First-principles data

1. CdNNi₃ in Pm3̄m, +3% biaxial strain in the (001) plane, other dimensions held: SevenNet-l3i5 (machine-learned potential) E_strained − E_unstrained 21.74 meV per atom, average in-plane normal stress (+ tensile, − compressive) 9.382 GPa
2. rock-salt BaSe, -2% uniaxial strain along [111]: LDA+SOC E_strained − E_unstrained 1.739 meV per atom, σ_uniaxial (tensile > 0) -0.784 GPa
3. Al3P2Sb in I-4m2, -0.8% biaxial strain in the (001) plane: PBE+D3 E_strained − E_unstrained 1.046 meV per atom, average in-plane normal stress (+ tensile, − compressive) -0.904 GPa
4. AlBP₂ in P4̄m2, +1% uniaxial strain along [100]: PBE+D3 E_strained − E_unstrained 0.945 meV per atom, σ_uniaxial (tensile > 0) 1.947 GPa